Simulation summary

DFT-LDA predicts that AgAs2 [P21/c] has a calculated widest gap near the Fermi level of 0.215 eV and a calculated gap between filled and empty levels of 0.215 eV.